{"compound": "underdense amorphous InGaZnO4 of density 5.24 g/cm³", "system": "In atom (neighbours O at 2.15, 2.23, 2.25, 2.30 and 2.47 Å; H at 1.75 Å; nearest metal Zn at 2.96 Å; 1.75 Å from the defect) at interstitial H (charge -1; as H on metal; nearest metals In at 1.7 Å, Ga at 2.7 Å, Zn at 3.0 Å, Zn at 3.3 Å and Ga at 3.5 Å)", "method": "LAK ΔSCF on r2SCAN geometries", "remark": "not checked against measurements; a learned potential made the glass; usually not the lowest form at this charge; without the cell's charged background, about 0.2 eV higher per unit of positive charge", "In 3d binding energy relative to the average for indium in the defect-free film [eV]": -0.08}
{"compound": "am-In2O3", "system": "In atom (with a share of the trapped electrons; neighbours O at 2.14, 2.15, 2.17, 2.18 and 2.27 Å; nearest metal In at 3.12 Å; 2.39 Å from the defect) at an O vacancy (charge 0; the missing O was bonded to 3 In; nearest metals In at 1.9 Å, In at 2.4 Å, In at 3.1 Å, In at 3.7 Å and In at 3.8 Å)", "method": "r2SCAN ΔSCF", "remark": "not checked against measurements; a learned potential made the glass; the structure isn't a minimum in HSE06; it may ionize in a larger cell; includes a lasting rearrangement of the glass", "In 3d binding energy relative to the average for indium in the defect-free film [eV]": -0.12}